Calculated properties

## C6N4 in P42/mnm, (100) surface
r2SCAN results
surface formation energy: 0.1 J m-2

## AgMg2GaTe4 in I-42m, (001) surface
r2SCAN+rVV10 results
surface formation energy: 0.5 J m-2

## CuZn₂GaTe₄ (102) surface in I-42m
r2SCAN+rVV10 results
surface formation energy: 0.5 J m-2

## TiMo₃ (110) surface in Immm
r2SCAN results
surface formation energy: 3.0 J m-2